We ran r²SCAN on substitutional Sc on the Al or Ga site at the Al0.5Ga0.5As/GaAs(001) heterointerface (areal density 1.56 × 10¹⁴ cm⁻²) and found that its substitutional impurity energy on the aluminum site in the bulk region of Al0.5Ga0.5As, referenced to the principal interface site is 0.05 eV and its substitutional impurity energy on the gallium site in the bulk region of Al0.5Ga0.5As, referenced to the principal interface site is -0.04 eV. We ran r²SCAN on Te in place of Sb at the interface of InAs on GaSb(001) (1.33×10¹⁴ per cm²) and found that its substitutional impurity energy on the antimony site in the bulk region of GaSb, referenced to the principal interface site is 0.18 eV, its E(Sb site, 7th GaSb atomic layer) − E(main interface site) is 0.17 eV, its energy to move the dopant from the main interface site to the Sb site in the third atomic layer of GaSb is 0.14 eV and its energy on the Sb site in the first atomic layer of GaSb relative to the main interface site is 0.00 eV. We ran HSE on Er in place of Co at the interface of CoSi2(001) on Si(001), sevenfold (1.69×10¹⁴ per cm²) (remark: another sort of site lies lower; the contact is strongly strained; a lone dopant may differ; an idealized interface; the same calculation in r2SCAN failed its lab check) and found that its relative energy of the interface interstitial (main interface site as zero) is -0.17 eV, its substitutional site energy on the Co site at the interface, relative to the main interface site is 0.00 eV and its substitutional impurity energy on the cobalt site in the bulk region of CoSi2, referenced to the principal interface site is 4.07 eV. When Mo_Ti substitutional defect at the Si(001)/C49-TiSi2(010) interface (areal density 1.69 × 10¹⁴ cm⁻²) is calculated with r²SCAN (remark: the contact is strongly strained; an idealized interface; this method failed its lab check), the ΔE (main interface site → interstitial site in Si interior) is 3.56 eV, the layer-resolved impurity site energy, titanium site, atomic layer 2 of C49-TiSi2, vs. main interface site is 0.00 eV and the impurity energy on the titanium sublattice deep inside C49-TiSi2, measured from the main interface site is 0.85 eV. We ran r²SCAN on P_Si substitutional defect at the Ti3SiC2(0001)//4H-SiC(0001) interface (areal density 3.05 × 10¹⁴ cm⁻²) (remark: an idealized interface; this method failed its lab check on Si and Ge) and found that its energy cost of moving the impurity from the main interface site to an Si site deep inside the 4H polytype of SiC is 1.53 eV, its E(Si site, 5th atomic layer of 4H-SiC) − E(main interface site) is 1.30 eV, its substitutional site energy on the silicon sublattice, third atomic layer of 4H-SiC, with the main interface site as zero is 0.89 eV, its ΔE for Si-site substitution in atomic layer 1 of 4H-SiC, referenced to the main interface site is 0.00 eV and its substitutional impurity energy on the silicon site in the bulk region of Ti3SiC2, referenced to the principal interface site is -1.23 eV. We ran r²SCAN on Ge on (001)-oriented Si0.25Ge0.75 with Pb occupying Ge or Si lattice sites at the interface (areal density 1.59 × 10¹⁴ cm⁻²) (remark: the alloy is an ordered stand-in) and found that its energy with respect to the main interfacial site when replacing Ge in the first atomic layer of germanium is 0.01 eV, its energy at the substitutional site in the second Ge atomic layer relative to the main interface site is 0.00 eV and its substitutional impurity energy in the bulk of the germanium, referenced to the principal interfacial site is 0.01 eV. When Sn_Si at the TiN(001)/Si(001) interface (areal density 1.35 × 10¹⁴ cm⁻²) is calculated with HSE (remark: an idealized interface; the same calculation in r2SCAN failed its lab check), the substitutional impurity energy in the bulk of the silicon, referenced to the principal interfacial site is 0.45 eV, the energy difference ΔE (substitutional site in the 3rd Si atomic plane minus main interfacial site) is 0.08 eV and the energy with respect to the main interfacial site when replacing Si in the first atomic layer of silicon is 0.00 eV. We ran r²SCAN on Si substituting for Ga at the HfN(111)/GaN(0001) interface (areal density 2.85 × 10¹⁴ cm⁻²) (remark: a lone dopant may differ; an idealized interface; this method failed its lab check on Si and Ge) and found that its substitutional impurity energy on the gallium site in the bulk region of GaN, referenced to the principal interface site is 1.11 eV, its energy to move the impurity from the main interface site to the Ga site in the fifth GaN atomic layer is 0.79 eV, its energy to move the dopant from the main interface site to the Ga site in the third atomic layer of GaN is 0.54 eV and its energy on the Ga site in the first atomic layer of GaN relative to the main interface site is 0.00 eV. We ran HSE on WSi2(110)/Si(001) contact with Ga dopant atoms on interfacial Si sites (areal density 1.12 × 10¹⁴ cm⁻²) (remark: an idealized interface; the same calculation in r2SCAN failed its lab check) and found that its substitutional impurity energy in the bulk of the silicon, referenced to the principal interfacial site is 1.36 eV, its energy difference ΔE (substitutional site in the 3rd Si atomic plane minus main interfacial site) is 0.69 eV, its energy on the Si site in the first atomic layer of WSi2 relative to the main interface site is 0.00 eV and its substitutional impurity energy on the silicon site in the bulk region of WSi2, referenced to the principal interface site is 0.95 eV. We ran HSE on the CaF2/Si(111) heterojunction with Ga replacing an interfacial Si atom (areal density 1.95 × 10¹⁴ cm⁻²) (remark: a nearly equal site gives another shift; this method puts another site lower; an idealized interface; this method failed its lab check) and found that its substitutional impurity energy in the bulk of the silicon, referenced to the principal interfacial site is 0.10 eV, its energy at the substitutional site in the second Si atomic layer relative to the main interface site is 0.00 eV and its energy with respect to the main interfacial site when replacing Si in the first atomic layer of silicon is -0.08 eV. When H as an interstitial at the interface of PtSi(110) on Si(111) (1.3×10¹⁴ per cm²) is calculated with HSE (remark: another sort of site lies lower; a lone dopant may differ; an idealized interface; the same calculation in r2SCAN failed its lab check), the ΔE (main interface site → interstitial site in Si interior) is 1.45 eV, the relative energy of the interface interstitial (main interface site as zero) is 0.00 eV, the substitutional site energy on the Pt site at the interface, relative to the main interface site is -0.20 eV and the energy change on moving from the main interface site to an interstitial site in the interior of PtSi is 1.22 eV. When N in place of Ge at the interface of GeO2 on Ge(001) (1.55×10¹⁴ per cm²) is calculated with r²SCAN (remark: another sort of site lies lower; energies inside the oxide are probably several eV too high; an idealized interface; this method failed its lab check), the substitutional impurity energy in the bulk of the germanium, referenced to the principal interfacial site is 0.86 eV, the energy change on moving the solute from the main interface site to a substitutional site in the 6th Ge atomic layer is 0.80 eV, the energy difference ΔE (substitutional site in the 3rd Ge atomic plane minus main interfacial site) is 0.71 eV, the energy at the substitutional site in the second Ge atomic layer relative to the main interface site is 0.00 eV, the energy with respect to the main interfacial site when replacing Ge in the first atomic layer of germanium is 2.94 eV and the substitutional site energy on the O site at the interface, relative to the main interface site is -0.48 eV. We ran HSE on Sn impurity on a mixed (Ge,Si) site at the interface between PtSi(110) and Si0.5Ge0.5(111) (areal density 1.25 × 10¹⁴ cm⁻²) (remark: an idealized interface; the same calculation in r2SCAN failed its lab check) and found that its substitutional impurity energy on the silicon site in the bulk region of Si0.5Ge0.5, referenced to the principal interface site is 0.39 eV, its energy to move the dopant from the main interface site to the Si site in the third atomic layer of Si0.5Ge0.5 is 0.21 eV, its solute energy relative to the main interface site (substituted for Si, second atomic layer on the PtSi side) is 0.08 eV, its energy to move the dopant from the main interface site to the Si site in the third atomic layer of PtSi is 0.00 eV and its substitutional impurity energy on the silicon site in the bulk region of PtSi, referenced to the principal interface site is 0.70 eV. We ran r²SCAN on substitutional In on the Al or Ga site at the Al0.25Ga0.75N/GaN(0001) heterointerface (areal density 2.85 × 10¹⁴ cm⁻²) and found that its substitutional impurity energy on the gallium site in the bulk region of GaN, referenced to the principal interface site is 0.06 eV, its energy to move the impurity from the main interface site to the Ga site in the fifth GaN atomic layer is 0.06 eV, its energy to move the dopant from the main interface site to the Ga site in the third atomic layer of GaN is 0.06 eV, its energy on the Ga site in the first atomic layer of GaN relative to the main interface site is 0.05 eV, its solute energy relative to the main interface site (substituted for Ga, second atomic layer on the Al0.25Ga0.75N side) is 0.00 eV and its substitutional impurity energy on the gallium site in the bulk region of Al0.25Ga0.75N, referenced to the principal interface site is -0.02 eV. We ran HSE on Cu as an interstitial at the interface of C49-TiSi2(021) on Si(110) (1.19×10¹⁴ per cm²) (remark: another sort of site lies lower; the contact is strongly strained; an idealized interface; the same calculation in r2SCAN failed its lab check) and found that its ΔE (main interface site → interstitial site in Si interior) is 2.04 eV, its relative energy of the interface interstitial (main interface site as zero) is 0.00 eV and its relative energy of the interstitial in the interior of C49-TiSi2, with the main interface site as zero is 1.80 eV. When PdSi(001)/Si(111) contact with Al dopant atoms on interfacial Si sites (areal density 1.3 × 10¹⁴ cm⁻²) is calculated with r²SCAN (remark: an idealized interface; this method failed its lab check), the substitutional impurity energy in the bulk of the silicon, referenced to the principal interfacial site is 2.00 eV, the energy change on moving the solute from the main interface site to a substitutional site in the 6th Si atomic layer is 1.96 eV, the energy difference ΔE (substitutional site in the 3rd Si atomic plane minus main interfacial site) is 1.72 eV, the energy with respect to the main interfacial site when replacing Si in the first atomic layer of silicon is 1.35 eV, the energy on the Si site in the first atomic layer of PdSi relative to the main interface site is 0.42 eV and the impurity energy on the Si sublattice in the fourth atomic plane of PdSi, referenced to the principal interfacial site is 0.00 eV. We ran r²SCAN on NiGe(101)/Ge(111) contact with C dopant atoms on interfacial Ge sites (areal density 1.79 × 10¹⁴ cm⁻²) (remark: another sort of site lies lower; a lone dopant may differ; an idealized interface; this method failed its lab check) and found that its substitutional impurity energy in the bulk of the germanium, referenced to the principal interfacial site is 0.58 eV, its energy change on moving the solute from the main interface site to a substitutional site in the 6th Ge atomic layer is 0.52 eV, its energy difference ΔE (substitutional site in the 3rd Ge atomic plane minus main interfacial site) is 0.34 eV, its energy at the substitutional site in the second Ge atomic layer relative to the main interface site is 0.31 eV, its energy with respect to the main interfacial site when replacing Ge in the first atomic layer of germanium is 0.16 eV and its energy on the Ge site in the first atomic layer of NiGe relative to the main interface site is 0.00 eV. When ZrSi2(010)/Si(001) contact with C dopant atoms on interfacial Si sites (areal density 1.69 × 10¹⁴ cm⁻²) is calculated with r²SCAN (remark: another sort of site lies lower; the contact is strongly strained; a lone dopant may differ; an idealized interface; this method failed its lab check), the energy change on moving from the main interface site to an interstitial site in the interior of ZrSi2 is 0.41 eV and the substitutional impurity energy on the silicon site in the bulk region of ZrSi2, referenced to the principal interface site is 1.37 eV. When Be in place of Ge or Si at the interface of Ge on Si(111) (1.95×10¹⁴ per cm²) is calculated with r²SCAN, the substitutional impurity energy in the bulk of the silicon, referenced to the principal interfacial site is 1.15 eV, the energy change on moving the solute from the main interface site to a substitutional site in the 6th Si atomic layer is 1.13 eV, the energy difference ΔE (substitutional site in the 3rd Si atomic plane minus main interfacial site) is 1.02 eV, the energy at the substitutional site in the second Si atomic layer relative to the main interface site is 0.90 eV, the energy with respect to the main interfacial site when replacing Si in the first atomic layer of silicon is 0.68 eV and the energy with respect to the main interfacial site when replacing Ge in the first atomic layer of germanium is 0.19 eV. We ran r²SCAN on In substituting for Si at the Si(001)/SiO2 interface (abrupt model) (areal density 1.69 × 10¹⁴ cm⁻²) (remark: energies inside the insulator are largely the cost of charging the slab; an idealized interface; this method failed its lab check) and found that its energy change on moving from the main interface site to an interstitial site in the interior of SiO2 is 0.91 eV. We ran HSE on PdGe(001)/Ge(111) contact with Ga dopant atoms on interfacial Ge sites (areal density 1.2 × 10¹⁴ cm⁻²) (remark: an idealized interface; the same calculation in r2SCAN failed its lab check) and found that its substitutional impurity energy in the bulk of the germanium, referenced to the principal interfacial site is 0.98 eV, its energy difference ΔE (substitutional site in the 3rd Ge atomic plane minus main interfacial site) is 0.70 eV, its energy on the Ge site in the first atomic layer of PdGe relative to the main interface site is 0.06 eV, its impurity energy on the Ge sublattice in the fourth atomic plane of PdGe, referenced to the principal interfacial site is 0.00 eV and its substitutional impurity energy on the germanium site in the bulk region of PdGe, referenced to the principal interface site is 0.15 eV. When Ti5Si3(10-11)/Si(001) contact with Sn dopant atoms on interfacial Si sites (areal density 1.69 × 10¹⁴ cm⁻²) is calculated with r²SCAN (remark: another sort of site lies lower; the contact is strongly strained; an idealized interface; this method failed its lab check), the substitutional impurity energy on the titanium site in the bulk region of Ti5Si3, referenced to the principal interface site is 0.67 eV. When TaSi2(10-10)/Si(001) contact with B dopant atoms on interfacial Si sites (areal density 1.12 × 10¹⁴ cm⁻²) is calculated with r²SCAN (remark: a nearly equal site gives another shift; the contact is strongly strained; an idealized interface; this method failed its lab check), the relative energy of the interface interstitial (main interface site as zero) is 0.00 eV, the solute energy relative to the main interface site (substituted for Si, second atomic layer on the TaSi2 side) is 0.01 eV and the substitutional impurity energy on the silicon site in the bulk region of TaSi2, referenced to the principal interface site is 0.71 eV. When P_Si at the Pt2Si(001)/Si(001) interface (areal density 1.69 × 10¹⁴ cm⁻²) is calculated with HSE (remark: the contact is strongly strained; an idealized interface; the same calculation in r2SCAN failed its lab check), the substitutional impurity energy in the bulk of the silicon, referenced to the principal interfacial site is 0.28 eV, the energy difference ΔE (substitutional site in the 3rd Si atomic plane minus main interfacial site) is 0.00 eV, the energy with respect to the main interfacial site when replacing Si in the first atomic layer of silicon is 0.03 eV and the substitutional impurity energy on the silicon site in the bulk region of Pt2Si, referenced to the principal interface site is 0.97 eV.